TASK on r2SCAN geometries run on 1.3×10²¹ cm⁻³ Ti-doped SiC (polytype 4H, P63mc, C-site dopant fraction 2.78%), periodic supercell, dopant charge state q = 0, k site next to 4 Si, undoped r2SCAN cell parameters, site point group Cs, SOC not included (remark: not checked against measurements) finished: center of gravity of the titanium d level in the conduction band referenced to the valence band maximum = 3.44 eV, offset from the valence band maximum to the low-energy edge of the titanium d resonance in the conduction band = 3.06 eV, energy above the valence band edge of the top of the Ti d level in the conduction band = 4.71 eV, filling factor of the Ti d level inside the conduction band (CB) = 0.0 %, fraction of the conduction-band Ti d level localized on Ti = 47 %
LAK on r2SCAN geometries run on 3C-SiC (F-43m) with Ti on 1.56% of the Si sites (7.6×10²⁰ cm⁻³), periodic array of neutral dopants, at the undoped r2SCAN lattice, no spin-orbit coupling (remark: not checked against measurements) finished: center of gravity of the titanium d level in the conduction band referenced to the valence band maximum = 3.37 eV, offset from the valence band maximum to the low-energy edge of the titanium d resonance in the conduction band = 2.84 eV, energy above the valence band edge of the top of the Ti d level in the conduction band = 4.51 eV, filling factor of the Ti d level inside the conduction band (CB) = 0.0 %, fraction of the conduction-band Ti d level localized on Ti = 55 %